Relaxed structures from a DFT study of atomic H adsorbed on Si-terminated NbSi2(10-12) precovered with 16.3 F per nm²

They can include metastable forms and reference structures, such as a clean host or a free molecule. Learned potentials proposed many of the starting structures, and made any amorphous part.

A slab (F25HNb27Si60), relaxed in rev-vdW-DF2 with the first 45 atoms held:
113
Lattice="14.3393 0 0 -4.658 10.7008 0 0 0 22.5" pbc="T T F"
Si 10.837 1.617 6
Si 6.56 2.243 6.037
Si -0.275 5.184 6
Si 9.787 5.81 6.037
Si 2.952 8.751 6
Si -1.325 9.377 6.037
Si 13.782 0.504 6.487
Si 2.67 4.071 6.487
Si 5.897 7.638 6.487
Nb 8.364 0.541 6.881
Si 4.105 1.081 6.863
Nb 11.592 4.108 6.881
Si 7.332 4.648 6.863
Nb 0.479 7.674 6.881
Si 10.559 8.215 6.863
Nb 0.284 2.986 7.313
Nb 3.511 6.553 7.313
Nb 6.738 10.12 7.313
Nb 1.702 0.082 7.744
Nb 4.929 3.648 7.744
Nb 8.156 7.215 7.744
Si 9.119 3.031 7.763
Si -1.993 6.598 7.763
Si 1.234 10.165 7.763
Si 12.238 1.901 8.138
Si 1.126 5.468 8.138
Si 4.353 9.035 8.138
Si 6.803 2.023 8.588
Si 2.526 2.649 8.626
Si 10.03 5.59 8.588
Si 5.753 6.216 8.626
Si -1.082 9.157 8.588
Si 8.981 9.783 8.626
Si 9.748 0.911 9.076
Si -1.364 4.478 9.076
Si 1.863 8.045 9.076
Nb 4.331 0.947 9.47
Si 0.071 1.487 9.451
Nb 7.558 4.514 9.47
Si 3.298 5.054 9.451
Nb 10.785 8.081 9.47
Si 6.525 8.621 9.451
Nb 10.589 3.393 9.901
Nb -0.523 6.96 9.901
Nb 2.704 10.526 9.901
Nb 11.98 0.511 10.262
Nb 0.87 4.056 10.303
Si 8.315 6.992 10.348
Si 5.118 3.404 10.353
Nb 4.095 7.614 10.386
Si -2.752 10.559 10.419
Si 11.432 5.882 10.736
Si 8.203 2.299 10.778
Si 0.339 9.414 10.833
Si 1.664 6.515 11.091
Si 9.232 9.613 11.139
Si 12.856 3.092 11.153
Si 6 6.025 11.198
Si 4.933 10.165 11.229
Si 2.804 2.42 11.281
Si 8.966 4.942 11.641
Si 5.769 1.331 11.686
Si -2.095 8.449 11.68
Nb 0.29 1.386 12.045
Nb 3.561 4.933 11.953
Nb 6.81 8.551 11.994
Si 10.38 1.85 12.117
Si -0.804 5.451 12.12
Si 2.474 9.187 12.094
Nb 6.698 3.827 12.439
Nb 9.87 7.423 12.383
Nb 3.523 0.221 12.539
Si 12.386 0.093 12.782
Si 1.199 3.953 12.83
Nb 11.137 4.416 12.849
Nb 8.019 0.809 12.955
Nb 0.163 7.812 12.958
Si 2.885 7.115 13.151
H 0.788 2.506 13.533
F 7.801 7.312 13.546
Si 12.571 2.353 13.556
F 4.575 3.816 13.622
F 5.663 8.627 13.915
F 9.836 8.986 14.089
Si -3.98 10.607 14.131
Si 4.009 2.217 14.221
Si 7.14 5.767 14.169
Si 1.03 5.62 14.502
Si 11.351 6.768 14.532
Si 4.88 9.998 14.538
F -2.393 10.2 14.451
Si 8.1 3.225 14.618
F 9.676 3.807 14.581
F -1.471 7.476 14.591
F 3.386 7.671 14.589
Si 0.373 10.283 14.637
F 6.583 0.18 14.697
F 11.757 5.194 14.902
F 5.806 6.233 14.909
F 0.8 8.686 14.941
F 10.864 0.102 15.039
F 8.605 1.668 14.976
F 12.817 2.437 15.144
F 2.742 2.699 15.083
F 5.208 2.284 15.302
F 8.27 5.873 15.319
F 2.312 5.472 15.473
F 0.178 0.287 15.593
F -0.132 5.296 15.568
F 10.78 7.268 15.932
F 4.29 9.568 15.954
F 7.559 3.539 16.086
F -0.218 10.574 16.094

A slab (F25HNb27Si60), relaxed in rev-vdW-DF2 with the first 45 atoms held:
113
Lattice="14.3393 0 0 -4.658 10.7008 0 0 0 22.5" pbc="T T F"
Si 10.837 1.617 6
Si 6.56 2.243 6.037
Si -0.275 5.184 6
Si 9.787 5.81 6.037
Si 2.952 8.751 6
Si -1.325 9.377 6.037
Si 13.782 0.504 6.487
Si 2.67 4.071 6.487
Si 5.897 7.638 6.487
Nb 8.364 0.541 6.881
Si 4.105 1.081 6.863
Nb 11.592 4.108 6.881
Si 7.332 4.648 6.863
Nb 0.479 7.674 6.881
Si 10.559 8.215 6.863
Nb 0.284 2.986 7.313
Nb 3.511 6.553 7.313
Nb 6.738 10.12 7.313
Nb 1.702 0.082 7.744
Nb 4.929 3.648 7.744
Nb 8.156 7.215 7.744
Si 9.119 3.031 7.763
Si -1.993 6.598 7.763
Si 1.234 10.165 7.763
Si 12.238 1.901 8.138
Si 1.126 5.468 8.138
Si 4.353 9.035 8.138
Si 6.803 2.023 8.588
Si 2.526 2.649 8.626
Si 10.03 5.59 8.588
Si 5.753 6.216 8.626
Si -1.082 9.157 8.588
Si 8.981 9.783 8.626
Si 9.748 0.911 9.076
Si -1.364 4.478 9.076
Si 1.863 8.045 9.076
Nb 4.331 0.947 9.47
Si 0.071 1.487 9.451
Nb 7.558 4.514 9.47
Si 3.298 5.054 9.451
Nb 10.785 8.081 9.47
Si 6.525 8.621 9.451
Nb 10.589 3.393 9.901
Nb -0.523 6.96 9.901
Nb 2.704 10.526 9.901
Nb 11.994 0.509 10.279
Si 5.127 3.398 10.343
Nb 0.898 4.073 10.345
Si 8.318 6.99 10.346
Nb 4.095 7.609 10.366
Si -2.789 10.557 10.403
Si 11.389 5.873 10.713
Si 8.194 2.305 10.768
Si 0.301 9.431 10.765
Si 1.675 6.505 11.037
Si 2.833 2.447 11.202
Si 12.863 3.089 11.201
Si 5.997 6.014 11.189
Si 9.223 9.599 11.179
Si 4.947 10.171 11.217
Si 8.953 4.93 11.648
Si 5.754 1.338 11.706
Si -2.152 8.443 11.666
Nb 3.597 4.907 11.937
Nb 6.786 8.518 11.974
Nb 0.284 1.331 12.074
Si 10.34 1.841 12.074
Si -0.865 5.513 12.074
Si 2.386 9.278 12.126
Nb 6.692 3.823 12.446
Nb 9.84 7.396 12.406
Nb 3.467 0.277 12.57
Si 12.247 0.088 12.833
Nb 11.133 4.422 12.838
Nb 8 0.823 12.947
Nb 0.073 7.913 12.877
Si 1.144 4.514 13.03
Si 2.776 7.16 12.984
H 1.898 1.187 13.111
Si 12.33 2.241 13.626
F 4.566 3.82 13.614
F 7.736 7.28 13.557
F 0.566 3.046 13.699
F 5.445 8.409 13.73
Si -4.097 10.464 14.14
Si 3.954 2.236 14.224
Si 7.1 5.748 14.202
F 9.66 8.88 14.174
Si 4.579 9.693 14.427
F -2.512 9.992 14.4
Si -2.905 6.725 14.501
F -1.387 7.461 14.544
Si 8.147 3.216 14.59
F 9.7 3.876 14.591
F 6.544 0.281 14.732
Si 0.333 10.375 14.651
Si 1.804 5.93 14.783
F 8.743 1.672 14.899
F 11.961 5.182 14.883
F 5.761 6.197 14.949
F 0.776 8.767 14.854
F 2.715 2.791 15.078
F 12.571 2.338 15.215
F 5.142 2.3 15.322
F 8.218 5.869 15.363
F 3.644 8.81 15.404
F 5.72 10.252 15.41
F 0.16 0.264 15.597
F 3.08 5.476 15.633
F 0.731 6.272 15.921
F 10.883 7.211 15.914
F 7.596 3.456 16.071
F -0.25 10.576 16.126

A slab (F25HNb27Si60), relaxed in rev-vdW-DF2 with the first 45 atoms held:
113
Lattice="14.3393 0 0 -4.658 10.7008 0 0 0 22.5" pbc="T T F"
Si 10.837 1.617 6
Si 6.56 2.243 6.037
Si -0.275 5.184 6
Si 9.787 5.81 6.037
Si 2.952 8.751 6
Si -1.325 9.377 6.037
Si 13.782 0.504 6.487
Si 2.67 4.071 6.487
Si 5.897 7.638 6.487
Nb 8.364 0.541 6.881
Si 4.105 1.081 6.863
Nb 11.592 4.108 6.881
Si 7.332 4.648 6.863
Nb 0.479 7.674 6.881
Si 10.559 8.215 6.863
Nb 0.284 2.986 7.313
Nb 3.511 6.553 7.313
Nb 6.738 10.12 7.313
Nb 1.702 0.082 7.744
Nb 4.929 3.648 7.744
Nb 8.156 7.215 7.744
Si 9.119 3.031 7.763
Si -1.993 6.598 7.763
Si 1.234 10.165 7.763
Si 12.238 1.901 8.138
Si 1.126 5.468 8.138
Si 4.353 9.035 8.138
Si 6.803 2.023 8.588
Si 2.526 2.649 8.626
Si 10.03 5.59 8.588
Si 5.753 6.216 8.626
Si -1.082 9.157 8.588
Si 8.981 9.783 8.626
Si 9.748 0.911 9.076
Si -1.364 4.478 9.076
Si 1.863 8.045 9.076
Nb 4.331 0.947 9.47
Si 0.071 1.487 9.451
Nb 7.558 4.514 9.47
Si 3.298 5.054 9.451
Nb 10.785 8.081 9.47
Si 6.525 8.621 9.451
Nb 10.589 3.393 9.901
Nb -0.523 6.96 9.901
Nb 2.704 10.526 9.901
Nb 11.984 0.511 10.266
Nb 0.891 4.072 10.342
Si 8.322 6.991 10.343
Nb 4.095 7.617 10.334
Si 5.106 3.398 10.358
Si -2.78 10.566 10.41
Si 11.405 5.881 10.71
Si 8.19 2.306 10.773
Si 0.324 9.444 10.771
Si 1.685 6.525 11.067
Si 2.766 2.385 11.249
Si 12.874 3.112 11.191
Si 5.976 6.017 11.216
Si 9.22 9.614 11.167
Si 4.956 10.164 11.213
Si 8.957 4.938 11.648
Si 5.762 1.329 11.697
Si -2.154 8.466 11.661
Nb 3.577 4.897 11.944
Nb 0.262 1.351 12.041
Nb 6.795 8.514 11.97
Si 10.35 1.815 12.077
Si -0.842 5.513 12.099
Si 2.452 9.205 12.123
Nb 9.856 7.409 12.395
Nb 3.504 0.216 12.546
Nb 6.707 3.829 12.453
Si 12.308 0.054 12.815
Nb 11.142 4.433 12.829
Nb 8.004 0.8 12.938
Nb 0.051 7.928 12.851
Si 1.185 4.486 13.069
Si 2.752 7.113 13.067
H 4.113 6.146 13.26
Si 12.353 2.234 13.57
F 4.548 3.723 13.601
F 7.772 7.309 13.568
F 0.654 2.965 13.669
F 5.442 8.364 13.714
F 9.795 8.947 14.126
Si -3.962 10.545 14.121
Si 3.965 2.182 14.248
Si 7.161 5.752 14.21
Si 4.607 9.675 14.408
Si -2.908 6.727 14.507
F -1.397 7.476 14.546
F -2.389 10.088 14.458
Si 8.165 3.198 14.585
F 9.734 3.824 14.569
Si 0.37 10.331 14.633
F 6.578 0.241 14.716
F 0.816 8.72 14.835
F 8.732 1.646 14.903
F 11.959 5.183 14.886
Si 1.741 5.873 14.881
F 5.878 6.208 15.047
F 2.727 2.701 15.125
F 12.561 2.325 15.165
F 5.167 2.255 15.333
F 8.343 5.852 15.31
F 3.692 8.813 15.422
F 5.776 10.239 15.356
F 0.222 0.31 15.57
F 3.023 5.425 15.724
F 10.877 7.214 15.918
F 0.656 6.268 15.985
F 7.632 3.468 16.067
F -0.2 10.527 16.113

A slab (F25HNb27Si60), relaxed in rev-vdW-DF2 with the first 45 atoms held:
113
Lattice="14.3393 0 0 -4.658 10.7008 0 0 0 22.5" pbc="T T F"
Si 10.837 1.617 6
Si 6.56 2.243 6.037
Si -0.275 5.184 6
Si 9.787 5.81 6.037
Si 2.952 8.751 6
Si -1.325 9.377 6.037
Si 13.782 0.504 6.487
Si 2.67 4.071 6.487
Si 5.897 7.638 6.487
Nb 8.364 0.541 6.881
Si 4.105 1.081 6.863
Nb 11.592 4.108 6.881
Si 7.332 4.648 6.863
Nb 0.479 7.674 6.881
Si 10.559 8.215 6.863
Nb 0.284 2.986 7.313
Nb 3.511 6.553 7.313
Nb 6.738 10.12 7.313
Nb 1.702 0.082 7.744
Nb 4.929 3.648 7.744
Nb 8.156 7.215 7.744
Si 9.119 3.031 7.763
Si -1.993 6.598 7.763
Si 1.234 10.165 7.763
Si 12.238 1.901 8.138
Si 1.126 5.468 8.138
Si 4.353 9.035 8.138
Si 6.803 2.023 8.588
Si 2.526 2.649 8.626
Si 10.03 5.59 8.588
Si 5.753 6.216 8.626
Si -1.082 9.157 8.588
Si 8.981 9.783 8.626
Si 9.748 0.911 9.076
Si -1.364 4.478 9.076
Si 1.863 8.045 9.076
Nb 4.331 0.947 9.47
Si 0.071 1.487 9.451
Nb 7.558 4.514 9.47
Si 3.298 5.054 9.451
Nb 10.785 8.081 9.47
Si 6.525 8.621 9.451
Nb 10.589 3.393 9.901
Nb -0.523 6.96 9.901
Nb 2.704 10.526 9.901
Nb 11.983 0.521 10.272
Si 5.113 3.389 10.348
Nb 0.889 4.069 10.344
Si 8.328 6.982 10.347
Nb 4.101 7.608 10.366
Si -2.776 10.568 10.415
Si 11.394 5.884 10.717
Si 8.182 2.304 10.773
Si 0.315 9.444 10.773
Si 1.68 6.504 11.035
Si 12.864 3.092 11.179
Si 5.992 6.003 11.202
Si 9.209 9.637 11.151
Si 4.956 10.171 11.217
Si 2.773 2.395 11.254
Si 8.918 4.885 11.626
Si 5.751 1.329 11.706
Si -2.136 8.47 11.672
Nb 3.591 4.888 11.934
Nb 0.267 1.363 12.041
Nb 6.812 8.528 11.971
Si 10.337 1.838 12.086
Si -0.867 5.521 12.085
Si 2.411 9.263 12.12
Nb 6.675 3.819 12.46
Nb 9.881 7.389 12.469
Nb 3.496 0.226 12.558
Si 12.292 0.086 12.82
Nb 11.069 4.422 12.849
Nb 8.003 0.816 12.943
Nb 0.101 7.926 12.873
Si 1.151 4.511 13.024
Si 2.794 7.142 12.983
Si 12.37 2.267 13.564
F 4.525 3.783 13.623
H 10.003 5.905 13.573
F 7.753 7.303 13.571
F 0.62 3.013 13.671
F 5.465 8.411 13.718
Si -3.977 10.581 14.134
Si 7.095 5.755 14.201
F 9.712 9.012 14.152
Si 3.935 2.206 14.254
Si 4.604 9.698 14.416
Si -2.837 6.933 14.489
F -2.415 10.073 14.457
Si 8.137 3.199 14.613
F 9.707 3.825 14.631
F -1.28 7.561 14.6
Si 0.38 10.349 14.635
F 6.57 0.305 14.721
F 11.938 5.344 14.801
Si 1.819 5.911 14.784
F 0.894 8.764 14.843
F 8.722 1.65 14.914
F 5.758 6.214 14.946
F 12.614 2.413 15.15
F 2.686 2.72 15.117
F 5.125 2.292 15.347
F 8.206 5.859 15.371
F 3.685 8.816 15.408
F 5.756 10.266 15.383
F 0.241 0.374 15.585
F 3.092 5.432 15.626
F 0.76 6.269 15.929
F 10.933 7.364 15.911
F 7.585 3.445 16.091
F -0.209 10.536 16.11

A slab (F25HNb27Si60), relaxed in rev-vdW-DF2 with the first 45 atoms held:
113
Lattice="14.3393 0 0 -4.658 10.7008 0 0 0 22.5" pbc="T T F"
Si 10.837 1.617 6
Si 6.56 2.243 6.037
Si -0.275 5.184 6
Si 9.787 5.81 6.037
Si 2.952 8.751 6
Si -1.325 9.377 6.037
Si 13.782 0.504 6.487
Si 2.67 4.071 6.487
Si 5.897 7.638 6.487
Nb 8.364 0.541 6.881
Si 4.105 1.081 6.863
Nb 11.592 4.108 6.881
Si 7.332 4.648 6.863
Nb 0.479 7.674 6.881
Si 10.559 8.215 6.863
Nb 0.284 2.986 7.313
Nb 3.511 6.553 7.313
Nb 6.738 10.12 7.313
Nb 1.702 0.082 7.744
Nb 4.929 3.648 7.744
Nb 8.156 7.215 7.744
Si 9.119 3.031 7.763
Si -1.993 6.598 7.763
Si 1.234 10.165 7.763
Si 12.238 1.901 8.138
Si 1.126 5.468 8.138
Si 4.353 9.035 8.138
Si 6.803 2.023 8.588
Si 2.526 2.649 8.626
Si 10.03 5.59 8.588
Si 5.753 6.216 8.626
Si -1.082 9.157 8.588
Si 8.981 9.783 8.626
Si 9.748 0.911 9.076
Si -1.364 4.478 9.076
Si 1.863 8.045 9.076
Nb 4.331 0.947 9.47
Si 0.071 1.487 9.451
Nb 7.558 4.514 9.47
Si 3.298 5.054 9.451
Nb 10.785 8.081 9.47
Si 6.525 8.621 9.451
Nb 10.589 3.393 9.901
Nb -0.523 6.96 9.901
Nb 2.704 10.526 9.901
Nb 11.977 0.482 10.338
Nb 4.104 7.612 10.32
Si -2.786 10.531 10.35
Si 5.088 3.392 10.384
Nb 0.855 4.058 10.359
Si 8.353 6.985 10.377
Si 0.362 9.427 10.729
Si 8.186 2.296 10.762
Si 11.445 5.878 10.754
Si 2.812 2.397 11.163
Si 12.813 3.074 11.222
Si 6.071 5.93 11.156
Si 9.191 9.565 11.216
Si 4.899 10.062 11.15
Si 1.752 6.636 11.274
Si 8.972 4.874 11.635
Si 5.812 1.313 11.654
Si -2.229 8.441 11.713
Nb 0.379 1.389 11.969
Nb 6.797 8.418 12.005
Si 10.305 2.096 12.102
Nb 3.505 4.885 12.14
Si -0.807 5.521 12.08
Si 2.462 9.103 12.103
Nb 3.476 0.15 12.452
Nb 6.636 3.768 12.47
Nb 9.793 7.372 12.526
Si 4.8 7.118 12.839
Nb 0.015 7.958 12.831
Si 1.251 3.81 12.94
Nb 11.204 4.371 12.883
Nb 8.096 0.853 13.017
Si 10.863 0.001 13.104
Si 12.545 1.762 13.33
Si -3.672 10.015 13.27
H 1.195 2.238 13.452
F 3.681 1.642 14.001
F 0.176 9.947 14.025
Si 3.937 3.325 14.14
F 11.197 6.315 14.125
F 7.646 4.33 14.322
Si 2.742 6.168 14.27
F 9.909 8.908 14.27
F -2.361 10.206 14.323
F 12.402 3.051 14.441
F 5.573 3.17 14.43
F 0.627 4.262 14.383
F 8.711 6.671 14.389
F 1.274 6.97 14.4
F 3.675 7.633 14.355
Si 7.296 7.632 14.453
Si 8.525 2.919 14.696
F 9.973 3.792 14.692
Si -1.618 7.063 14.768
Si 1.715 10.623 14.776
F 6.338 6.574 15.213
Si 9.239 0.155 15.427
F 3.37 3.362 15.627
F -1.19 5.766 15.603
F 7.7 8.65 15.617
F 1.92 9.249 15.58
F 5.126 9.353 15.588
F 5.598 0.863 15.807
F 2.89 5.796 15.803
F 10.488 1.094 15.869
F -2.327 7.986 15.865
F 8.226 2.925 16.259
F 8.262 0.281 16.697
